First-principles data

With DFT (PBEsol), we obtain for Si lattice sites left vacant at random in NiSi2 (nickel disilicide) [No. 225] (defect-to-lattice-site ratio 5.8:100, corresponding to 9% of the silicon positions) a typical nearest-neighbor distance d(Ni–Ni) of 3.72 Å, a typical separation of Ni from its nearest Si neighbour of 2.28 Å and a typical nearest-neighbor distance d(Si–Si) of 2.65 Å.
Calculations on Ni lattice sites left vacant at random in NiAl3 [No. 62] (defect-to-lattice-site ratio 6.2:100, corresponding to 25% of the nickel positions) with DFT (PBEsol) yield a typical nearest-neighbor distance d(Ni–Ni) of 3.72 Å, a typical separation of Ni from its nearest Al neighbour of 2.40 Å and a typical nearest-neighbor distance d(Al–Al) of 2.70 Å.
Calculations on a random distribution of Si on the Ni sublattice of NiSi (nickel monosilicide) [No. 62] (defect-to-lattice-site ratio 3.1:100, corresponding to 6% of the nickel positions) with DFT (PBEsol) (remark: a cell changed shape, which a film might not allow) yield a typical nearest-neighbor distance d(Ni–Ni) of 2.61 Å, a typical separation of Ni from its nearest Si neighbour of 2.27 Å and a typical nearest-neighbor distance d(Si–Si) of 2.61 Å.
With DFT (PBEsol), we obtain for Ni lattice sites left vacant at random in NiAl (nickel monoaluminide) [No. 221] (defect-to-lattice-site ratio 6.1:100, corresponding to 12% of the nickel positions) a typical nearest-neighbor distance d(Ni–Ni) of 2.79 Å, a typical separation of Ni from its nearest Al neighbour of 2.45 Å and a typical nearest-neighbor distance d(Al–Al) of 2.78 Å.